Calculated properties

With rev-vdW-DF2, we obtain for the reaction SiClI3* → SiClI2* + I* on Si-terminated TiSi(210) (axes b < c < a) (remark: it probably has a faster way to split) a d_TS(Si-I), breaking bond of 2.99 Å, an absolute value of the transition-state imaginary frequency, frozen slab of 33 cm^-1, a q_ads(TS), net Bader charge of -0.96 e and a zero-point energy contribution to the forward activation barrier of 0.00 eV. Calculations on the reaction SiF2I* → SiF2* + I* on Si-terminated tetragonal MoSi2(112) with rev-vdW-DF2 (remark: further bonds break past the saddle) yield a d_TS(Si-I), breaking bond of 3.79 Å, an absolute value of the transition-state imaginary frequency, frozen slab of 99 cm^-1, a q_ads(TS), net Bader charge of -1.17 e and a zero-point energy contribution to the forward activation barrier of -0.03 eV. With rev-vdW-DF2, we obtain for the reaction SiIOC(CH3)(CHC(CH3)(O))* → SiOC(CH3)(CHC(CH3)(O))* + I* on Ni/Si-terminated NiSi(111) a d_TS(Si-I), breaking bond of 2.91 Å, an absolute value of the transition-state imaginary frequency, frozen slab of 61 cm^-1, a q_ads(TS), net Bader charge of -2.54 e and a zero-point energy contribution to the forward activation barrier of -0.02 eV. Calculations on the reaction SiBrI3* → SiBrI2* + I* on Si-terminated TaSi2(10-12) with rev-vdW-DF2 yield a d_TS(Si-I), breaking bond of 2.88 Å, an absolute value of the transition-state imaginary frequency, frozen slab of 37 cm^-1, a q_ads(TS), net Bader charge of -0.40 e and a zero-point energy contribution to the forward activation barrier of -0.01 eV. With rev-vdW-DF2, we obtain for SiIN(C(CH3)(NCH3))(CH3)* → SiN(C(CH3)(NCH3))(CH3)* + I* on the Si-terminated NiSi2(111) surface a d_TS(Si-I), breaking bond of 2.88 Å, an absolute value of the transition-state imaginary frequency, frozen slab of 44 cm^-1, a q_ads(TS), net Bader charge of -0.43 e and a zero-point energy contribution to the forward activation barrier of -0.01 eV. With rev-vdW-DF2, we obtain for I abstraction from SiI3N(C(CH3)(NCH3))(CH3)* by the Si-terminated IrSi(011) surface (lattice constants b < a < c) to give SiI2N(C(CH3)(NCH3))(CH3)* and I* a d_TS(Si-I), breaking bond of 2.58 Å, an absolute value of the transition-state imaginary frequency, frozen slab of 15 cm^-1, a q_ads(TS), net Bader charge of -0.24 e and a zero-point energy contribution to the forward activation barrier of -0.01 eV. With rev-vdW-DF2, we obtain for SiCl2I2* dissociation to SiCl2I* + I* over the Ru/Si-terminated CsCl-type RuSi(110) slab (remark: it probably has a faster way to split) a d_TS(Si-I), breaking bond of 3.06 Å, an absolute value of the transition-state imaginary frequency, frozen slab of 26 cm^-1, a q_ads(TS), net Bader charge of -0.34 e and a zero-point energy contribution to the forward activation barrier of -0.03 eV. Calculations on I–Si bond cleavage in adsorbed SiI, leaving I* and Si*, on tetragonal WSi2(112) with Si termination with rev-vdW-DF2 yield a d_TS(Si-I), breaking bond of 2.59 Å, an absolute value of the transition-state imaginary frequency, frozen slab of 25 cm^-1, a q_ads(TS), net Bader charge of -0.13 e and a zero-point energy contribution to the forward activation barrier of -0.01 eV. With rev-vdW-DF2, we obtain for splitting of chemisorbed SiF3I into adsorbed SiF3 and an iodine adatom on Si-terminated C54-type TiSi2(111) a d_TS(Si-I), breaking bond of 2.61 Å, an absolute value of the transition-state imaginary frequency, frozen slab of 75 cm^-1, a q_ads(TS), net Bader charge of -0.20 e and a zero-point energy contribution to the forward activation barrier of -0.02 eV. With rev-vdW-DF2, we obtain for SiHI* -> SiH* + I* on PtSi(011) with Si termination, in the b < a < c setting a d_TS(Si-I), breaking bond of 2.87 Å, an absolute value of the transition-state imaginary frequency, frozen slab of 48 cm^-1, a q_ads(TS), net Bader charge of 0.16 e and a zero-point energy contribution to the forward activation barrier of -0.03 eV. With rev-vdW-DF2, we obtain for the SiF2I2* → SiF2I* + I* step on the Si-terminated RhSi(011) slab (MnP prototype, axes b < a < c) a d_TS(Si-I), breaking bond of 2.86 Å, an absolute value of the transition-state imaginary frequency, frozen slab of 42 cm^-1, a q_ads(TS), net Bader charge of -0.31 e and a zero-point energy contribution to the forward activation barrier of -0.03 eV. Calculations on the surface reaction SiI2(CH3)2_ads → SiI(CH3)2_ads + I_ads on single-crystal Mo(110) with rev-vdW-DF2 (remark: it probably has a faster way to split; further bonds break past the saddle) yield a d_TS(Si-I), breaking bond of 2.72 Å, an absolute value of the transition-state imaginary frequency, frozen slab of 40 cm^-1, a q_ads(TS), net Bader charge of -0.21 e and a zero-point energy contribution to the forward activation barrier of -0.01 eV. With rev-vdW-DF2, we obtain for the elementary step SiI3N(C(CH3)(NCH3))(CH3)* → SiI2N(C(CH3)(NCH3))(CH3)* + I* on the nickel-terminated (100) surface of δ-Ni2Si (lattice parameters b < a < c) a d_TS(Si-I), breaking bond of 2.66 Å, an absolute value of the transition-state imaginary frequency, frozen slab of 26 cm^-1, a q_ads(TS), net Bader charge of -0.06 e and a zero-point energy contribution to the forward activation barrier of -0.01 eV. Calculations on SiBrI* → SiBr* + I* on the Si-terminated NbSi2(10-12) surface with rev-vdW-DF2 (remark: the saddle has no imaginary mode on a rigid slab; the surface itself rearranges) yield a d_TS(Si-I), breaking bond of 3.05 Å, a q_ads(TS), net Bader charge of -0.42 e and a zero-point energy contribution to the forward activation barrier of 0.00 eV. With rev-vdW-DF2, we obtain for the elementary step SiF3I* → SiF3* + I* at the Co/Si-terminated (100) surface of CoSi a d_TS(Si-I), breaking bond of 2.57 Å, an absolute value of the transition-state imaginary frequency, frozen slab of 79 cm^-1, a q_ads(TS), net Bader charge of -0.10 e and a zero-point energy contribution to the forward activation barrier of -0.02 eV. Calculations on SiFI2* → SiFI* + I* on the Si-terminated Mo3Si(110) surface with rev-vdW-DF2 yield a d_TS(Si-I), breaking bond of 3.44 Å, an absolute value of the transition-state imaginary frequency, frozen slab of 46 cm^-1, a q_ads(TS), net Bader charge of -0.44 e and a zero-point energy contribution to the forward activation barrier of -0.01 eV.